Simulation summary

Within PBEsol, Hf incorporated on the Ta sublattice (next to 7 Ge and 3 Si) in Ta3Ge5Si in C2 (1 in 9) is found to have a substitution energy E_sub of -0.6 eV.